First-principles data

Q: What does r²SCAN on r²SCAN+rVV10 geometries give for a Zr atom (in C9H17N2Zr; bonded to 2 N and 5 C, and to 2 Si and Ti of the surface) of reacted ZrCp(NMe2)3 (split into C9H17N2Zr (on Si and Ti) and C2H6N (on Ti)) on bare C54-TiSi2(001) (coverage 0.64 per nm²) (remark: the thin slab distorts; the surface is metastable, as it has a lower form; other products may be lower)?
A: The ground-state Bader charge of Zr is 2.01 e, the Bader atomic charge q(Zr) in the core-hole final state, hole charge counted is 1.64 e and the core-hole-induced increase in the adsorbate's Bader electron count (overestimates CT) is 1.12.

Q: What does r²SCAN+rVV10 give for isolated Zr atom on defective free-standing ML 1H-MoSe2 (one V_Se, upper Se sublayer) (as-landed position, atom supplied from below)?
A: The Bader charge of Zr is 1.27 e, the local magnetic moment on the Zr atom from Hirshfeld partitioning is 1.64 μ_B, the net spin moment is 4 μ_B, the r_min(Zr–Se) is 2.59 Å and the r_min(Zr–Mo) is 3.24 Å.

Task: estimate the r²SCAN on r²SCAN+rVV10 geometries result for a surface Zr atom (bonded to 6 O and H; 1.6 Å below the adsorbate-free surface's top heavy atom) beside intact adsorbed SiHMe3 on hydroxylated monoclinic ZrO2(-111), with 4.5 bridging OH per nm² (coverage 0.75 per nm²).
Answer: ground-state Bader charge of Zr 2.61 e and Bader atomic charge q(Zr) in the core-hole final state, hole charge counted 2.67 e

Q: What does r²SCAN give for an oxygen-site vacancy next to a strontium-on-hafnium substitution in HfZrO4 in Pc (ferroelectric orthorhombic phase with alternating (001) planes of Hf and Zr, q = 0, at the O site neighboring 2 Hf at 2.04–2.13 Å and 1 Zr at 2.17 Å)?
A: The Bader atomic charge at a single Zr site (distance to defect centre: 3.0 Å) is 2.61 e, the Bader atomic charge at a single O site (distance to defect centre: 3.0 Å) is -1.32 e, the mean Bader charge on 2 O atoms at 3.1 Å from the defect centre is -1.35 e, the Bader atomic charge at a single O site (distance to defect centre: 3.3 Å) is -1.35 e, the mean Bader charge on 2 O atoms at 3.4 Å from the defect centre is -1.33 e and the Bader atomic charge at a single O site (distance to defect centre: 3.7 Å) is -1.36 e.